formula & case & method & remark & result \\
\hline
elementary step CH3CH2CH* + * → CH3CH2C* + H* on Pt(111) & - & harmonic transition-state theory on optB88-vdW//rev-vdW-DF2 & the same calculation in rev-vdW-DF2 missed its lab check on barriers; the saddle has no imaginary mode on a rigid slab; the saddle is mainly another motion than the bond's breaking & log10 of the forward rate constant in s⁻¹ (200 °C) 10.3; log10 of the forward rate constant in s⁻¹ (300 °C) 10.7; log10 of the forward rate constant in s⁻¹ (400 °C) 11.0; log10 of the backward rate constant in s⁻¹ (300 °C, per site at unit coverages) 3.4 \\
the reaction CCHC(O)CHC* → CCHCO* + CHC* on Ru(0001) & - & harmonic transition-state theory on optB88-vdW//rev-vdW-DF2 & the same calculation in rev-vdW-DF2 missed its lab check on barriers & log10 of the forward rate constant in s⁻¹ (200 °C) 1.6; log10 of the forward rate constant in s⁻¹ (300 °C) 3.7; log10 of the forward rate constant in s⁻¹ (400 °C) 5.2; log10 of the backward rate constant in s⁻¹ (300 °C, per site at unit coverages) 4.2 \\
the reaction WOI2* → WI2* + O* on Si-terminated tetragonal WSi2(112) & - & harmonic transition-state theory on optB88-vdW//rev-vdW-DF2 & the same calculation in rev-vdW-DF2 missed its lab check on barriers; the surface itself rearranges; the saddle has no imaginary mode on a rigid slab; the barrier may be too low, as DFT didn't follow the whole path & log10 of the forward rate constant in s⁻¹ (200 °C) 6.7; log10 of the forward rate constant in s⁻¹ (300 °C) 7.7; log10 of the forward rate constant in s⁻¹ (400 °C) 8.5; log10 of the backward rate constant in s⁻¹ (300 °C, per site at unit coverages) 3.9 \\
the reaction N(CH3)2* + NH3* → HN(CH3)2* + NH2* on W(110) & - & harmonic transition-state theory on rev-vdW-DF2 & this method missed its lab check on barriers & log10 of the forward rate constant in s⁻¹ (200 °C, per site at unit coverages) 5.3; log10 of the forward rate constant in s⁻¹ (300 °C, per site at unit coverages) 6.4; log10 of the forward rate constant in s⁻¹ (400 °C, per site at unit coverages) 7.3; log10 of the backward rate constant in s⁻¹ (300 °C, per site at unit coverages) 6.4 \\
elementary step AlHCl2* + * → AlCl2* + H* on Mo(110) & - & harmonic transition-state theory on RPBE//rev-vdW-DF2 & - & log10 of the forward rate constant in s⁻¹ (200 °C) 12.7; log10 of the forward rate constant in s⁻¹ (300 °C) 12.8; log10 of the forward rate constant in s⁻¹ (400 °C) 12.9; log10 of the backward rate constant in s⁻¹ (300 °C, per site at unit coverages) 11.7; log10 of the reaction probability per collision from the gas (300 °C) 0.0 \\
the reaction SiI2* → SiI* + I* on Co/Si-terminated CoSi(100) & - & harmonic transition-state theory on RPBE//rev-vdW-DF2 & - & log10 of the forward rate constant in s⁻¹ (200 °C) 10.7; log10 of the forward rate constant in s⁻¹ (300 °C) 11.0; log10 of the forward rate constant in s⁻¹ (400 °C) 11.2; log10 of the backward rate constant in s⁻¹ (300 °C, per site at unit coverages) 10.5; log10 of the reaction probability per collision from the gas (300 °C) 0.0 \\
the reaction Ir(C2H4)2(acac)* → Ir(C2H4)(acac)* + C2H4* on Ir(211) & acac: acetylacetonate & harmonic transition-state theory on r2SCAN+rVV10//rev-vdW-DF2 & the same calculation in rev-vdW-DF2 missed its lab check on barriers; it probably has a faster way to split; DFT didn't follow the whole path & log10 of the forward rate constant in s⁻¹ (200 °C) 9.9; log10 of the forward rate constant in s⁻¹ (300 °C) 10.5; log10 of the forward rate constant in s⁻¹ (400 °C) 11.0; log10 of the backward rate constant in s⁻¹ (300 °C, per site at unit coverages) -13.0; log10 of the reaction probability per collision from the gas (300 °C) 0.0 \\
*CH2CN → *CHCN + *H on RuAl(100) (Al-terminated) & - & harmonic transition-state theory on rev-vdW-DF2 & this method missed its lab check on barriers & log10 of the forward rate constant in s⁻¹ (200 °C) -0.4; log10 of the forward rate constant in s⁻¹ (300 °C) 2.2; log10 of the forward rate constant in s⁻¹ (400 °C) 4.0; log10 of the backward rate constant in s⁻¹ (300 °C, per site at unit coverages) 4.2 \\
the reaction CHCHCO* → CCHCO* + H* on Rh(111) & - & harmonic transition-state theory on rev-vdW-DF2 & this method missed its lab check on barriers & log10 of the forward rate constant in s⁻¹ (200 °C) 8.8; log10 of the forward rate constant in s⁻¹ (300 °C) 9.6; log10 of the forward rate constant in s⁻¹ (400 °C) 10.1; log10 of the backward rate constant in s⁻¹ (300 °C, per site at unit coverages) 8.4 \\
reaction AlCl* → Al* + Cl* on Al-terminated θ-CuAl2(001) & - & harmonic transition-state theory on r2SCAN+rVV10//rev-vdW-DF2 & the same calculation in rev-vdW-DF2 missed its lab check on barriers & log10 of the forward rate constant in s⁻¹ (200 °C) 10.0; log10 of the forward rate constant in s⁻¹ (300 °C) 10.4; log10 of the forward rate constant in s⁻¹ (400 °C) 10.7; log10 of the backward rate constant in s⁻¹ (300 °C, per site at unit coverages) 8.0; log10 of the reaction probability per collision from the gas (300 °C) 0.0 \\
SiH2Cl2(a) → SiH2Cl(a) + Cl(a) step on the C49-TiSi2(021) slab terminated by Si (bulk cell with a < c < b) & - & harmonic transition-state theory on rev-vdW-DF2 & this method missed its lab check on barriers; DFT didn't follow the whole path & log10 of the forward rate constant in s⁻¹ (200 °C) 8.7; log10 of the forward rate constant in s⁻¹ (300 °C) 9.2; log10 of the forward rate constant in s⁻¹ (400 °C) 9.5; log10 of the backward rate constant in s⁻¹ (300 °C, per site at unit coverages) -1.2; log10 of the reaction probability per collision from the gas (300 °C) -4.0 \\
SiF2* ⟶ SiF* + F* at the Si-terminated (011) facet of PtSi (lattice constants b < a < c) & - & harmonic transition-state theory on rev-vdW-DF2 & this method missed its lab check on barriers & log10 of the forward rate constant in s⁻¹ (200 °C) 5.3; log10 of the forward rate constant in s⁻¹ (300 °C) 6.5; log10 of the forward rate constant in s⁻¹ (400 °C) 7.4; log10 of the backward rate constant in s⁻¹ (300 °C, per site at unit coverages) 4.1; log10 of the reaction probability per collision from the gas (300 °C) 0.0 \\
reaction TiCpCl3* → Ti(cyclo[CCHCHCHCH])Cl3* + H* on Si-terminated TiSi(210) (axes b < c < a) & - & harmonic transition-state theory on r2SCAN+rVV10//rev-vdW-DF2 & the same calculation in rev-vdW-DF2 missed its lab check on barriers; the barrier may be too low, as DFT didn't follow the whole path & log10 of the forward rate constant in s⁻¹ (200 °C) 2.5; log10 of the forward rate constant in s⁻¹ (300 °C) 4.3; log10 of the forward rate constant in s⁻¹ (400 °C) 5.6; log10 of the reaction probability per collision from the gas (300 °C) 0.0 \\
dissociation of adsorbed Ti(NH2)F3 into adsorbed Ti(NH)F3 and H on the N/Ti-terminated TiN(100) surface & - & harmonic transition-state theory on RPBE//rev-vdW-DF2 & - & log10 of the forward rate constant in s⁻¹ (200 °C) -1.6; log10 of the forward rate constant in s⁻¹ (300 °C) 0.9; log10 of the forward rate constant in s⁻¹ (400 °C) 2.6; log10 of the backward rate constant in s⁻¹ (300 °C, per site at unit coverages) 7.1 \\
elementary step CH3CH(CH3)NCHCNC(CH2)CH3* + * → CH3CH(CH3)NCHCNC(CH2)CH2* + H* on Ni(111) & - & harmonic transition-state theory on optB88-vdW//rev-vdW-DF2 & the same calculation in rev-vdW-DF2 missed its lab check on barriers & log10 of the forward rate constant in s⁻¹ (200 °C) 7.8; log10 of the forward rate constant in s⁻¹ (300 °C) 8.6; log10 of the forward rate constant in s⁻¹ (400 °C) 9.3; log10 of the backward rate constant in s⁻¹ (300 °C, per site at unit coverages) 7.2 \\
reaction of adsorbed Ta(NH)Br with adsorbed H to form adsorbed Ta(NH) and HBr on the N-terminated (10-11) surface of ε-TaN & - & harmonic transition-state theory on r2SCAN+rVV10//rev-vdW-DF2 & the same calculation in rev-vdW-DF2 missed its lab check on barriers; only an estimate, as no saddle converged & log10 of the forward rate constant in s⁻¹ (200 °C, per site at unit coverages) -19.7; log10 of the forward rate constant in s⁻¹ (300 °C, per site at unit coverages) -13.8; log10 of the forward rate constant in s⁻¹ (400 °C, per site at unit coverages) -9.6 \\
the reaction MoH(Cp)* → MoH* + (Cp)* on Si-terminated Mo3Si(110) & - & harmonic transition-state theory on r2SCAN+rVV10//rev-vdW-DF2 & the same calculation in rev-vdW-DF2 missed its lab check on barriers & log10 of the forward rate constant in s⁻¹ (200 °C) -13.6; log10 of the forward rate constant in s⁻¹ (300 °C) -8.9; log10 of the forward rate constant in s⁻¹ (400 °C) -5.5; log10 of the backward rate constant in s⁻¹ (300 °C, per site at unit coverages) 9.1 \\
reaction Hdmap* → dmap* + H* on Cu(111) & Hdmap: 1-dimethylamino-2-propanol, dmap: 1-dimethylamino-2-propoxide & harmonic transition-state theory on RPBE//rev-vdW-DF2 & the reactant is unbound in this method, so this means little & log10 of the forward rate constant in s⁻¹ (200 °C) 0.7; log10 of the forward rate constant in s⁻¹ (300 °C) 2.7; log10 of the forward rate constant in s⁻¹ (400 °C) 4.1 \\
splitting of surface-bound Al(CH3) into one aluminum adatom and adsorbed CH3 on the (0001) face of cobalt & - & harmonic transition-state theory on optB88-vdW//rev-vdW-DF2 & the same calculation in rev-vdW-DF2 missed its lab check on barriers & log10 of the forward rate constant in s⁻¹ (200 °C) -1.3; log10 of the forward rate constant in s⁻¹ (300 °C) 0.9; log10 of the forward rate constant in s⁻¹ (400 °C) 2.5; log10 of the backward rate constant in s⁻¹ (300 °C, per site at unit coverages) 7.4 \\
Mo(HBr)(NH2)Br3* → Mo(NH2)Br3* + HBr* on the Mo/N-terminated β-Mo2N(001) surface & - & harmonic transition-state theory on rev-vdW-DF2 & this method missed its lab check on barriers & log10 of the forward rate constant in s⁻¹ (200 °C) 11.2; log10 of the forward rate constant in s⁻¹ (300 °C) 11.6; log10 of the forward rate constant in s⁻¹ (400 °C) 11.9; log10 of the backward rate constant in s⁻¹ (300 °C, per site at unit coverages) 9.9 \\
the reaction SiHI* → SiI* + H* on Ru/Si-terminated CsCl-type RuSi(110) & - & harmonic transition-state theory on rev-vdW-DF2 & this method missed its lab check on barriers & log10 of the forward rate constant in s⁻¹ (200 °C) 10.5; log10 of the forward rate constant in s⁻¹ (300 °C) 11.0; log10 of the forward rate constant in s⁻¹ (400 °C) 11.4; log10 of the backward rate constant in s⁻¹ (300 °C, per site at unit coverages) 10.5 \\
the reaction Ta(CH3O)2* + H* → Ta(CH3O)* + CH3OH* on Al-terminated Al3Ta(110) & - & harmonic transition-state theory on rev-vdW-DF2 & this method missed its lab check on barriers; the saddle is only one stage's, and another may be higher; DFT didn't follow the whole path & log10 of the forward rate constant in s⁻¹ (200 °C, per site at unit coverages) -3.2; log10 of the forward rate constant in s⁻¹ (300 °C, per site at unit coverages) -0.2; log10 of the forward rate constant in s⁻¹ (400 °C, per site at unit coverages) 1.9; log10 of the backward rate constant in s⁻¹ (300 °C, per site at unit coverages) 9.5 \\